Computed values

1. Y2FeZn (space group P4/mmm): r2SCAN meta-GGA log moment slope with log volume 0.92, hydrostatic bulk modulus 62.6 GPa
2. La3GeSi (space group Pmmn): r2SCAN meta-GGA log moment slope with log volume -3.14, hydrostatic bulk modulus 43.3 GPa
3. ordered Hf0.75Ti0.25Zn2 (space group P3m1): r2SCAN meta-GGA log moment slope with log volume 0.32, hydrostatic bulk modulus 121 GPa
4. Cu1 La6 Pd1 (space group I4/mmm): r2SCAN meta-GGA log moment slope with log volume 0.94, hydrostatic bulk modulus 36.9 GPa
5. Ni2 Pd1 Pt2 (space group C2/m): r2SCAN meta-GGA log moment slope with log volume 0.39, hydrostatic bulk modulus 212 GPa
6. Al2 La5 Te2 (space group Cmce): r²SCAN+rVV10 log moment slope with log volume 2.03, hydrostatic bulk modulus 50.2 GPa
7. Ca2 Ga3 Ni4 Si1 (space group P-4m2): r2SCAN meta-GGA log moment slope with log volume 3.00, hydrostatic bulk modulus 100 GPa
8. TaMn2Ni9 (space group P4/mmm): r2SCAN meta-GGA log moment slope with log volume 0.60, hydrostatic bulk modulus 201 GPa
9. Co1 Rh1 Ti2 (space group P4/mmm): r2SCAN meta-GGA log moment slope with log volume 1.60, hydrostatic bulk modulus 184 GPa
10. Co1 Ga3 (space group Cmcm): r2SCAN meta-GGA log moment slope with log volume 2.31, hydrostatic bulk modulus 107 GPa
11. O9 Ru1 Sr3 Ti2 (space group P-3m1): r2SCAN meta-GGA log moment slope with log volume 0.27, hydrostatic bulk modulus 191 GPa
12. ordered Sc3Te0.5Se1.5 (space group P2_1/m): r2SCAN meta-GGA log moment slope with log volume 0.35, hydrostatic bulk modulus 73.0 GPa
13. Mn4 O12 P3 (space group Cc): r²SCAN+U log moment slope with log volume 0.05, hydrostatic bulk modulus 101 GPa
14. Mn1 Pd4 Pt4 (space group I4/mmm): r2SCAN meta-GGA log moment slope with log volume 1.28, hydrostatic bulk modulus 205 GPa
15. Gd5Pt2In4 (space group Pbam): r2SCAN meta-GGA log moment slope with log volume 0.01, hydrostatic bulk modulus 72.8 GPa
16. Sc7 Zr1 (space group Pmm2): r2SCAN meta-GGA log moment slope with log volume -0.07, hydrostatic bulk modulus 60.9 GPa
17. As1 Cr2 N1 (space group Pmmn): r2SCAN meta-GGA log moment slope with log volume 0.95, hydrostatic bulk modulus 150 GPa
18. O30 Ti19 (space group P1): r²SCAN+U log moment slope with log volume 0.75, hydrostatic bulk modulus 178 GPa
19. Al3 Cr1 Si2 Y3 (space group P-62m): r2SCAN meta-GGA log moment slope with log volume 0.89, hydrostatic bulk modulus 90.5 GPa
20. Co3 W1 (space group Pm-3m): r2SCAN meta-GGA log moment slope with log volume 1.88, hydrostatic bulk modulus 295 GPa
21. In1 N1 Y2 Zr1 (space group P4/mmm): r2SCAN meta-GGA log moment slope with log volume 2.46, hydrostatic bulk modulus 99.7 GPa
22. La5 Sn3 (space group P6_3/mcm): r2SCAN meta-GGA log moment slope with log volume 0.31, hydrostatic bulk modulus 46.9 GPa
23. Ca2 Ge3 Mn1 Pt4 (space group P-4m2): r2SCAN meta-GGA log moment slope with log volume 0.53, hydrostatic bulk modulus 107 GPa
24. In1 La6 Sn1 (space group P4/mmm): r2SCAN meta-GGA log moment slope with log volume 10.9, hydrostatic bulk modulus 39.8 GPa